amorphous InGaZnO<sub>4</sub> generated with a cooling rate of 3 K/ps, Zn atom (bonded to 4 O; 3.34 Å from the defect) at an O vacancy holding two H (charge 0; as two H on metals; the missing O was bonded to 3 In and 1 Zn; nearest metals Zn at 1.9 Å, In at 2.2 Å, In at 2.2 Å, In at 2.3 Å and Ga at 3.1 Å) by HSE06 on r2SCAN geometries (remark: such values missed their lab check; a learned potential made the glass) → ⁶⁷Zn NMR quadrupolar coupling parameter C_Q 16.1 MHz
alpha-quartz SiO<sub>2</sub>, arsenic at the silicon position complexed with phosphorus at the silicon position (As<sub>Si</sub>–P<sub>Si</sub>), charge +1, spin 1/2, about C1 symmetry, nucleus: Si with 4 O at 1.60 to 1.64 Å, 3.19 Å from the atom with the most spin by DFT-HSE06 (remark: this charge is never the stable one; the isotropic part lacks core polarization) → A<sub>iso</sub>(²⁹Si) -24.6 MHz, A<sub>dip</sub>(²⁹Si) (A∥ = A<sub>iso</sub> + 2A_dip) -1.87 MHz
H-capped silicon (100)-(2×1) surface, one H on each atom of the dimers, tricarbonyl(trimethylenemethane)ruthenium adsorbed, in-plane cell area 1.18 nm² by rev-vdW-DF2//r2SCAN+rVV10 (remark: not checked against measurements) → E<sub>ads</sub> of the molecule (negative = bound) -0.35 eV
bare (0001) face of ruthenium, (cyclopentadienyl)tris(dimethylamido)hafnium adsorbed, at a gas pressure of 10 Pa, in a 1.01 nm² simulation cell by transition-state theory on rev-vdW-DF2//r2SCAN+rVV10 (remark: this method missed its lab check on desorption; crowded by its periodic images) → log10(equilibrium coverage) of the molecularly adsorbed species at 250 °C, as a fraction of sites and with reactions neglected 0.0
chlorinated monoclinic HfO2(-111), with 2.3 terminal Cl and 6.9 bridging Cl per nm², one impact of a neutral 25 eV Ar atom, incident along the normal, aimed at a point 0.1 Å from the highest atom, which is Cl, on a line that passes 0.07 Å from Cl 2.1 Å above the top and 0.70 Å from Hf 0.2 Å below the top, slab at 0 K by DFT-r2SCAN (remark: not checked against measurements; one trajectory, not a mean) → residual energy change ΔE (relaxed slab and departed species at rest minus unperturbed slab and free projectile) 1.76 eV
a-Al<sub>2</sub>O<sub>3</sub> (7.2 F/nm²), surface O atom (bonded to 2 Al, and to Si of the adsorbate; 2.1 Å below the adsorbate-free surface's top heavy atom) beside reacted SiF4 (split into F3Si (on Al, F and O) and F (on Al)), coverage = 0.90/nm2 by r2SCAN ΔSCF on r2SCAN+rVV10 geometries (remark: its lab check passed, but had no case like this; one small patch, and a learned potential made the glass; the surface is metastable, as it has a lower form; other products may be lower) → O 1s core ionization energy (relative to the vacuum level of the surface with no adsorbate, calibrated using one experimental peak) 539.16 eV, oxygen 1s core-electron binding energy shift (ΔCEBE) from the same level in the substrate 1.44 eV, O 1s core-level shift excluding final-state screening, relative to the same line of the substrate 0.93 eV, screening component of the substrate-referenced oxygen 1s binding-energy shift 0.51 eV
pair of neutral In and Ta atoms in vacuum, head-on impact, CM-frame energies, lowest electronic state obtained by scalar-relativistic LDA (remark: not checked against measurements; lacks spin-orbit coupling, which matters here) → internuclear separation at closest approach for E = 1 eV 2.053 Å, internuclear separation at closest approach for E = 3 eV 1.945 Å, internuclear separation at closest approach for E = 10 eV 1.750 Å, internuclear separation at closest approach for E = 30 eV 1.509 Å, internuclear separation at closest approach for E = 100 eV 1.223 Å